1. magnesium monoxide, (B(Mg)–Ga(Mg)) defect complex, charge 0, Cs symmetry, local vibrational mode: the 3rd highest of 3, mainly a stretch of Ga-B: r²SCAN (remark: its lab check passed, but had no case like this; may lie within the host's longitudinal optical band) ¹¹B→¹⁰B isotope shift of the harmonic frequency for the defect's B atom 6.9 cm^-1
2. zinc-blende SiGe (F-43m), Ga on Si's site next to interstitial O, an ordered alloy, charge -1, Cs symmetry, local vibrational mode: the 3rd highest of 3, in a phonon gap: r²SCAN (remark: its lab check passed, but had no case like this) harmonic ¹⁶O → ¹⁸O isotope shift for the defect O atom -3.3 cm^-1
3. cubic yttrium sesquioxide (Ia-3), (Zr(Y)–H(i)) defect complex, charge 0, C1 symmetry, local vibrational mode: the 2nd highest of 3: r²SCAN deuterium isotopic shift Δν in the harmonic approximation (D substituted for the defect H) -311.3 cm^-1, harmonic H/D frequency ratio with the defect's H replaced by D 1.390
4. 2H-tungsten(IV) selenide, (O(Se)–V(W)) defect complex, 2H polytype, at the measured lattice, charge -3, Cs symmetry, local vibrational mode: the 2nd highest of 4, an asymmetric W-O-W stretch: r²SCAN harmonic ¹⁶O → ¹⁸O isotope shift for the defect O atom -25.7 cm^-1
5. HfZrO4 (Pc), N on O's site next to Sc on Hf's site, polar orthorhombic phase, Hf and Zr in alternate (001) planes, charge +3, at a 3-fold site of O, C1 symmetry, local vibrational mode: the 2nd highest of 2, an asymmetric O-N-O stretch: r²SCAN (remark: its lab check passed, but had no case like this) harmonic ¹⁴N → ¹⁵N isotope shift for the defect N atom -17.7 cm^-1
6. elemental silicon, (B(Si)–Mn(i)) defect complex, charge 0, Cs but nearly C3v symmetry, local vibrational mode: the 3rd highest of 3: r²SCAN (remark: less sure, as it changed much in a smaller cell) ¹¹B→¹⁰B isotope shift of the harmonic frequency for the defect's B atom 16.0 cm^-1
7. zinc monoxide, (Li(Zn)–Si(Zn)) defect complex, charge +1, Cs symmetry, local vibrational mode: the 3rd highest of 8 found about its light atoms: r²SCAN (remark: its lab check passed, but had no case like this; further local modes may be missing) change in harmonic wavenumber when the defect's silicon-28 atom is replaced by silicon-30 -12.2 cm^-1
8. aluminium nitride, (B(Al)–Sc(Al)) defect complex, charge 0, C1 symmetry, local vibrational mode: the 2nd highest of 2, mostly of atoms other than the defect's B, in a phonon gap: r²SCAN (remark: its lab check passed, but had no case like this) ¹¹B→¹⁰B isotope shift of the harmonic frequency for the defect's B atom 1.3 cm^-1
9. gallium mononitride, (B(Ga)–B(Ga)) defect complex, charge +1, C1 symmetry, local vibrational mode: the 4th highest of 13 found about its light atoms: r²SCAN (remark: further local modes may be missing) harmonic frequency shift Δω of the defect with a ¹⁰B–¹⁰B pair relative to ¹¹B–¹¹B 26.1 cm^-1
10. molybdenite (moly disulfide) (P6_3/mmc), (Ta(Mo)–H(i)) defect complex, 2H polytype, at the measured lattice, charge 0, C2v symmetry, local vibrational mode: the highest of 4: r²SCAN deuterium isotopic shift Δν in the harmonic approximation (D substituted for the defect H) -454.5 cm^-1, harmonic H/D frequency ratio with the defect's H replaced by D 1.410
11. C-type scandium sesquioxide, N(O), charge +4, C1 symmetry, local vibrational mode: the 2nd highest of 2, an asymmetric O-N-O stretch: r²SCAN (remark: its lab check passed, but had no case like this) harmonic ¹⁴N → ¹⁵N isotope shift for the defect N atom -18.8 cm^-1
12. 4H-carborundum (P6_3mc), (Cl(C)–P(Si)) defect complex, 4H polytype, charge +1, Cs symmetry, local vibrational mode: the highest of 3, mostly of atoms other than the defect's P, in a phonon gap: r²SCAN (remark: its lab check passed, but had no case like this) harmonic wavenumber shift on replacing ¹²C with ¹³C at a neighboring site 1.81 Å from the defect P atom -17.6 cm^-1
13. gallium monophosphide, (Cd(Ga)–N(P)) defect complex, charge -1, C3v symmetry, local vibrational mode: the 2nd highest of 2: r²SCAN harmonic ¹⁴N → ¹⁵N isotope shift for the defect N atom -12.0 cm^-1
14. diamond (carbon), (Ge(C)–O(C)) defect complex, charge -2, Cs symmetry, local vibrational mode: the only one found about its light atoms, mainly a stretch of C-O: r²SCAN harmonic ¹⁶O → ¹⁸O isotope shift for the defect O atom -46.6 cm^-1, harmonic wavenumber shift on replacing ¹²C with ¹³C at a neighboring site 1.26 Å from the defect O atom -30.3 cm^-1
15. α-aluminum(III) oxide, (C(Al)–Ca(Al)) defect complex, charge -3, C1 symmetry, local vibrational mode: the only one found about its light atoms: r²SCAN (remark: its lab check passed, but had no case like this) ¹²C→¹³C isotope shift of the harmonic frequency for the defect's C atom -22.7 cm^-1, Δω_harm (¹⁶O → ¹⁸O at an O site 1.41 Å from the defect C) -20.0 cm^-1
16. bixbyite diindium trioxide, (Mo(In)–N(O)) defect complex, charge +1, C1 symmetry, local vibrational mode: the highest of 2, mainly a stretch of Mo-N: r²SCAN (remark: its lab check passed, but had no case like this) harmonic ¹⁴N → ¹⁵N isotope shift for the defect N atom -24.8 cm^-1
17. h-BN (P63/mmc), C on B's site next to Mg on B's site, at the measured lattice, charge 0, C1 symmetry, local vibrational mode: the only one, mainly a stretch of N-C: r²SCAN (remark: may lie within the host's longitudinal optical band) ¹²C→¹³C isotope shift of the harmonic frequency for the defect's C atom -24.2 cm^-1, change in harmonic vibrational frequency upon ¹⁵N labeling of one ¹⁴N located 1.30 Å from the C of the defect -13.5 cm^-1
18. zinc-blende GaAs (F-43m), Be on Ga's site next to interstitial Li, charge 0, C3v symmetry, local vibrational mode: the 4th highest of 4: r²SCAN (remark: may depend on the cell's size and k-points) Δω_harm (⁷Li → ⁶Li at the defect) 18.9 cm^-1
19. monoclinic hafnium(IV) oxide, (Si(Hf)–Ta(Hf)) defect complex, charge 0, C1 symmetry, local vibrational mode: the highest of 2, mainly a stretch of O-Si: r²SCAN (remark: its lab check passed, but had no case like this) change in harmonic wavenumber when the defect's silicon-28 atom is replaced by silicon-30 -4.2 cm^-1, Δω_harm (¹⁶O → ¹⁸O at an O site 1.67 Å from the defect Si) -32.8 cm^-1
20. antiferrodistortive strontium titanium trioxide, (Mg(Ti)–H(i)) defect complex, charge -1, Cs symmetry, local vibrational mode: the 2nd highest of 3, a bend or wag of H across its bond to O: r²SCAN (remark: the perfect host has unstable modes in r2SCAN) ²⁴Mg → ²⁶Mg isotope shift of the harmonic frequency (defect Mg atom substituted) -1.2 cm^-1
21. A-type lanthanum sesquioxide, (Zr(La)–O(i)) defect complex, charge +2, at a 6-fold site of O, C1 symmetry, local vibrational mode: the only one found about its light atoms, mainly a stretch of O-O: r²SCAN (remark: its lab check passed, but had no case like this) harmonic ¹⁶O → ¹⁸O isotope shift for the defect O atom -27.2 cm^-1, change in harmonic vibrational wavenumber when one ¹⁶O located 1.37 Å from the defect's oxygen is replaced by ¹⁸O -29.1 cm^-1
22. monoclinic zirconium(IV) oxide (P2_1/c), (Nb(Zr)–Si(Zr)) defect complex, charge +1, C1 symmetry, local vibrational mode: the highest of 2, mainly a stretch of O-Si: r²SCAN (remark: its lab check passed, but had no case like this) change in harmonic wavenumber when the defect's silicon-28 atom is replaced by silicon-30 -6.0 cm^-1, Δω_harm (¹⁶O → ¹⁸O at an O site 1.64 Å from the defect Si) -37.1 cm^-1
23. germanium, (C(Ge)–Sn(Ge)) defect complex, at the measured lattice, charge 0, C3v symmetry, local vibrational mode: the highest of 2, 2-fold degenerate: r²SCAN ¹²C→¹³C isotope shift of the harmonic frequency for the defect's C atom -19.4 cm^-1
24. zinc-blende InP (F-43m), Mg on In's site next to Si on In's site, charge 0, Cs symmetry, local vibrational mode: the 3rd highest of 12 found about its light atoms: r²SCAN (remark: further local modes may be missing) change in harmonic wavenumber when the defect's silicon-28 atom is replaced by silicon-30 -7.8 cm^-1
25. zinc-blende ZnS (F-43m), S(Zn), charge +2, Cs symmetry, local vibrational mode: the highest of 3 found about its light atoms, mainly a stretch of S-S: r²SCAN (remark: the structure may be metastable in r2SCAN; the ground state's spin is unsure; the defect has a further local mode, which wasn't calculated) vibrational isotope shift Δν in the harmonic approximation with the defect's S changed from ³²S to ³⁴S -7.7 cm^-1, isotope shift of the harmonic wavenumber (³⁴S in place of ³²S at an S 1.98 Å from the defect's S) -7.8 cm-1
26. CuAu-type In0.5Ga0.5As, (Si(In)–H(i)) defect complex, In and Ga in alternate (001) planes (the real alloy is mostly random), charge 0, Cs symmetry, local vibrational mode: the 5th highest of 5: r²SCAN change in harmonic wavenumber when the defect's silicon-28 atom is replaced by silicon-30 -10.4 cm^-1
27. cubic BAs (F-43m), Si on B's site next to interstitial H, charge 0, C3v symmetry, local vibrational mode: the 4th highest of 4, mostly of atoms other than the defect's H, in a phonon gap: r²SCAN (remark: its lab check passed, but had no case like this) isotopic shift Δν in the harmonic approximation (³⁰Si relative to ²⁸Si at a site 1.53 Å from the H of the defect) -9.1 cm^-1
28. zinc-blende AlAs (F-43m), O on As's site, charge +1, C3v symmetry, local vibrational mode: the 4th highest of 5, in a phonon gap: r²SCAN (remark: its lab check passed, but had no case like this; the structure may be metastable in r2SCAN) harmonic ¹⁶O → ¹⁸O isotope shift for the defect O atom -8.7 cm^-1